Simulation summary

compound & symmetry & case & theory & Sommerfeld coefficient γ in r2SCAN, with any correction for spin-orbit coupling [mJ/(mol K²)] \\
\hline
CaMgB₄ & P6/mmm, hexagonal & spin-orbit: if heavy & r2SCAN with the coupling to phonons & 7.21 \\
ScZrNb₄Cu₃ & P4/nmm, tetragonal & spin-orbit: if heavy & r2SCAN with the coupling to phonons & 44.02 \\
TiNb₂B & Pmmn, orthorhombic & spin-orbit: if heavy & r2SCAN with the coupling to phonons & 17.49 \\
BaNb₃O₆ & P6̄2m, hexagonal & spin-orbit: if heavy & r2SCAN with the coupling to phonons & 4.80 \\